Calculated properties

clean (101) face of TiO2 in the anatase structure, surface Ti atom (bonded to 5 O, and to O of the adsorbate; 0.7 Å below the adsorbate-free surface's top heavy atom) beside intact adsorbed acetic acid, areal coverage of 0.86 per square nanometer | PBEsol ΔSCF on r²SCAN+rVV10 geometries (remark: its calibration, in a metal, may not carry over; less sure for a transition metal in a compound) | core-level Ti 2p3/2 binding energy (from the vacuum level of the adsorbate-free surface, calibrated to one measured line) 463.12 eV